## B$_{4}$Mn$_{3}$Mo (Pmn2$_{1}$)
r2SCAN results
volume: 9.1 Å³/atom

## CdClF$_{2}$Rb (P4mm)
HSE06 results
volume: 23.5 Å³/atom